DFT results

α-aluminum(III) oxide (R-3c), interstitial Ir (Ir_i), q = +2, S = 1/2, approximately Ci symmetry
functional: r2SCAN on HSE06 geometries
integrated spin density summed over all Al sites: 0.00 electrons
integrated spin density summed over all Ir sites: 0.65 electrons
integrated spin density summed over all O sites: 0.35 electrons

wurtzite AlN (P63mc), Li on Al's site next to a vacancy of N, charge -2, spin 1/2, about Cs symmetry
functional: DD-PBE0 on HSE06 geometries
integrated spin density summed over all Al sites: 0.70 electrons
integrated spin density summed over all Li sites: 0.02 electrons
integrated spin density summed over all N sites: 0.28 electrons